Calculated properties

| crystal | space group | theory | bulk modulus B0 [GPa] |
|---|---|---|---|
| Ag2 Ge1 Hg1 S3 Se1 | Cm | DFT (PBEsol) | 58 |
| Br1 H3 Sr2 | P-3m1 | PET-OMat-S (machine-learned potential) | 35 |
| B4AsP3 | P-43m | r2SCAN meta-GGA | 163 |
| Be1 Cd1 S4 Zn2 | Amm2 | DFT (PBEsol) | 74 |
| Rb2 S1 Sc1 Se3 Y1 | Pm | SevenNet-0 (machine-learned potential) | 38 |
| Li2BaCaSb2 | P-3m1 | DFT-LDA | 40 |
| Co1 Hf1 Pd1 Si2 | I-4m2 | PET-OMat-S (machine-learned potential) | 173 |
| Al1 As5 In4 | I-4 | MACE-MPA-0 (machine-learned potential) | 57 |